First-principles data

According to DFT-r2SCAN, Ni2Pd6Au3ZnAl6 (Cm) has a formation energy per atom of -0.65 eV atom⁻¹.
At the DFT-r2SCAN level, Mg<sub>5</sub>Tl<sub>3</sub> (P6<sub>3</sub>/mcm, no. 193) shows a formation energy per atom of -0.03 eV atom⁻¹.
At the DFT-r2SCAN level, CoNi<sub>3</sub>Pt<sub>2</sub> (C2/m, no. 12) shows a formation energy per atom of -0.07 eV atom⁻¹.
At the DFT-HSE06 level, Mg<sub>7</sub>Mn<sub>8</sub>Sc<sub>4</sub>O<sub>21</sub> (C2/m, no. 12) shows a formation energy per atom of -2.62 eV atom⁻¹.
At the DFT-r2SCAN level, Mg2FeTi3N6 (Imma) shows a formation energy per atom of -1.35 eV atom⁻¹.
At the DFT-r2SCAN level, MnCoNiSi (F-43m) shows a formation energy per atom of -0.46 eV atom⁻¹.
According to DFT-r2SCAN, Gd2GeO5 (P21/c) has a formation energy per atom of -3.09 eV atom⁻¹.
According to DFT-r2SCAN, PdAu17In36H (Pmm2) (no spin) has a formation energy per atom of -0.30 eV atom⁻¹.
At the r2SCAN+rVV10 level, B<sub>9</sub>C<sub>2</sub>N<sub>9</sub> (R3m, no. 160) shows a formation energy per atom of -1.21 eV atom⁻¹.
According to r2SCAN+rVV10, HgAl<sub>2</sub>S<sub>4</sub> (P-42c, no. 112) has a formation energy per atom of -0.97 eV atom⁻¹.
At the DFT-r2SCAN level, Ba<sub>2</sub>Ta<sub>7</sub>O<sub>9</sub>S (I4mm, no. 107) shows a formation energy per atom of -2.46 eV atom⁻¹.
According to DFT-HSE06, NaGdI<sub>4</sub> (P2/m, no. 10) has a formation energy per atom of -1.51 eV atom⁻¹.
According to vdW-DF-cx, ReTcTe4 (P-1) has a formation energy per atom of -0.16 eV atom⁻¹.
At the DFT-r2SCAN level, V<sub>4</sub>WC<sub>4</sub> (I4/m, no. 87) shows a formation energy per atom of -0.49 eV atom⁻¹.
At the DFT-r2SCAN level, Li<sub>2</sub>SrCaGa<sub>2</sub>N<sub>4</sub> (P2<sub>1</sub>/c, no. 14) shows a formation energy per atom of -0.80 eV atom⁻¹.
According to DFT-r2SCAN, LiMg<sub>6</sub>V<sub>6</sub>O<sub>13</sub> (R-3, no. 148) has a formation energy per atom of -2.63 eV atom⁻¹.
According to DFT-r2SCAN, FeOs (P4/mmm) (no spin) has a formation energy per atom of 0.45 eV atom⁻¹.
At the DFT-HSE06 level, Zn<sub>15</sub>Hf<sub>16</sub>OsO<sub>48</sub> (R3, no. 146) shows a formation energy per atom of -2.68 eV atom⁻¹.
Measurements on CuInSe2 (I-42d) find a formation enthalpy of -200 kJ/mol. According to r2SCAN+rVV10, CuInSe<sub>2</sub> (copper indium diselenide) (P2/m, no. 10) has a formation energy per atom of -0.45 eV atom⁻¹.
At the r2SCAN+U level, CsCu<sub>3</sub>Co<sub>4</sub>Mn<sub>2</sub>O<sub>12</sub> (C2/m, no. 12) shows a formation energy per atom of -1.38 eV atom⁻¹.
According to DFT-r2SCAN, FeGe (iron germanide) (P4/mmm, no. 123) has a formation energy per atom of 0.30 eV atom⁻¹.
According to HSE06+D3, LaBP2 (I-42d) has a formation energy per atom of -0.81 eV atom⁻¹.
At the DFT-r2SCAN level, Ta<sub>21</sub>Se<sub>4</sub>S<sub>3</sub> (Cm, no. 8) shows a formation energy per atom of -0.42 eV atom⁻¹.
At the vdW-DF-cx level, TiNF (titanium nitride fluoride) (Pmmn, no. 59) shows a formation energy per atom of -2.34 eV atom⁻¹.
According to r2SCAN+rVV10, CsIn<sub>4</sub>As<sub>3</sub>Se<sub>2</sub> (P4<sub>2</sub>/mmc, no. 131) has a formation energy per atom of -0.66 eV atom⁻¹.
According to DFT-HSE06, ZnGa<sub>4</sub>As<sub>4</sub>S (R3m, no. 160) has a formation energy per atom of -0.53 eV atom⁻¹.
According to DFT-r2SCAN, SrY<sub>4</sub>Si<sub>3</sub>O<sub>13</sub> (P6<sub>3</sub>, no. 173) has a formation energy per atom of -3.57 eV atom⁻¹.
According to r2SCAN+rVV10, RbAg<sub>2</sub>VO<sub>4</sub> (I-42m, no. 121) has a formation energy per atom of -1.66 eV atom⁻¹.
According to r2SCAN+rVV10, Nb<sub>3</sub>V<sub>2</sub>Ge<sub>3</sub>C (P6<sub>3</sub>/mcm, no. 193) has a formation energy per atom of -0.62 eV atom⁻¹.
According to r2SCAN+rVV10, MgCd2Se2S (Cmc21) has a formation energy per atom of -1.01 eV atom⁻¹.
According to DFT-r2SCAN, W<sub>7</sub>Re<sub>2</sub> (I4/mmm, no. 139) has a formation energy per atom of 0.04 eV atom⁻¹.
According to DFT-r2SCAN, Zr<sub>2</sub>RhB<sub>5</sub> (R-3m, no. 166) has a formation energy per atom of -0.82 eV atom⁻¹.